DFT results

crystal & method & remark & result \\
\hline
Ru(OH)F4 adsorbed on Ru(0001) & rev-vdW-DF2 & - & Bader net charge Q$_{ads}$ -1.36 e; adsorption-induced work function shift Δφ for a surface area of 1.02 nm² per adsorbate 0.87 eV; highest harmonic vibrational frequency of the adsorbate 3557 cm^-1 \\
MoHCp2 adsorbed on Mo(111) & rev-vdW-DF2 & some starts fell apart, so it may be short-lived & Bader net charge Q$_{ads}$ -1.17 e; adsorption-induced work function shift Δφ for a surface area of 1.55 nm² per adsorbate -0.51 eV; highest harmonic vibrational frequency of the adsorbate 3178 cm^-1 \\